DFT results

## 3C-SiC in F-43m, In on C's site, charge +2, 3 unpaired electrons
HSE06 (partly with r²SCAN force constants) + T-matrix results
remark: not checked against measurements; the defect's scattering is probably a little low; a charged defect's resonance can depend on the cell's size; leaves out scattering by the defect's spin or reorientation; from a small supercell, whose images affect the defect strongly
frequency of the lowest phonon-scattering resonance, sharp or broad, determined from scattering phase shifts: 2.9 THz

## wurtzite aluminum nitride, Ta substitutional on Al, q = +2
PBEsol (partly with r²SCAN force constants) + T-matrix results
remark: not checked against measurements; the defect's scattering is probably a little low; a charged defect's resonance can depend on the cell's size
frequency of the lowest phonon-scattering resonance, sharp or broad, determined from scattering phase shifts: 3.1 THz